First-principles data

crystal, space group, theory, result
ClO2, Pbca, r2SCAN+rVV10 shifted to the HSE06 gap, refractive index at 589 nm (along a) 1.38; refractive index at 589 nm (along b) 2.61; refractive index at 589 nm (along c) 0.94
KTl3U2Te6, C2/m, r2SCAN+rVV10 shifted to the HSE06 gap, refractive index at 589 nm (along b) 2.19; refractive index at 589 nm (at 9° from c) 3.19; refractive index at 589 nm (nearly perpendicular to the bc plane) 3.65
Zn2SnSiAs4, I-42m, r2SCAN shifted to the HSE06 gap, refractive index at 589 nm (across c) 3.53; refractive index at 589 nm (along c) 3.95
K3CoF6, C2/m, r2SCAN+U shifted to the HSE06 gap, refractive index at 589 nm (at 49° from a) 1.46; refractive index at 589 nm (along b) 1.47; refractive index at 589 nm (at 16° from c) 1.47
PbY2NpO8, Cmmm, r2SCAN shifted to the HSE06 gap, refractive index at 589 nm (along a) 2.20; refractive index at 589 nm (along b) 2.00; refractive index at 589 nm (along c) 2.20
Fr4OsO4, I4/m, r2SCAN+rVV10 shifted to the HSE06 gap, refractive index at 589 nm (across c) 2.15; refractive index at 589 nm (along c) 2.04
Ga2SeS, P-3m1, r2SCAN+rVV10 shifted to the HSE06 gap, refractive index at 589 nm (across c) 2.76; refractive index at 589 nm (along c) 2.77
CaSn2S3, I4/mmm, r2SCAN shifted to the HSE06 gap, refractive index at 589 nm (across c) 4.64; refractive index at 589 nm (along c) 4.14
Mn3OF5, P1, r2SCAN+U shifted to the HSE06 gap, refractive index at 589 nm (at 12° from a) 1.81; refractive index at 589 nm (at 9° from c) 1.88; refractive index at 589 nm (nearly perpendicular to the ac plane) 3.02
CuRuTaO6, P42nm, r2SCAN shifted to the HSE06 gap, refractive index at 589 nm (across c) 2.13; refractive index at 589 nm (along c) 1.40
C10H7F3N2O2S, P-1, r2SCAN+rVV10 shifted to the HSE06 gap, refractive index at 589 nm (at 7° from a) 1.57; refractive index at 589 nm (at 48° from b) 1.87; refractive index at 589 nm (at 26° from c) 2.19
CsLaZn2Br8, R-3, r2SCAN+rVV10 shifted to the HSE06 gap, refractive index at 589 nm (across c) 1.88; refractive index at 589 nm (along c) 1.90
LaBN2, R-3c, r2SCAN shifted to the HSE06 gap, refractive index at 589 nm (across c) 2.54; refractive index at 589 nm (along c) 2.40
LuMoO4, C2/c, r2SCAN+U shifted to the HSE06 gap, refractive index at 589 nm (nearly perpendicular to the ac plane) 2.35; refractive index at 589 nm (nearly perpendicular to the bc plane) 2.37; refractive index at 589 nm (at 3° from c) 2.53
C11H17CdCl2N3, P-1, r2SCAN+rVV10 shifted to the HSE06 gap, refractive index at 589 nm (at 39° from c) 1.62; refractive index at 589 nm (at 12° from a) 1.77; refractive index at 589 nm (at 32° from b) 1.89
K3EuV2O8, P2_1/m, r2SCAN shifted to the HSE06 gap, refractive index at 589 nm (at 31° from a) 1.82; refractive index at 589 nm (along b) 1.83; refractive index at 589 nm (at 30° from c) 1.86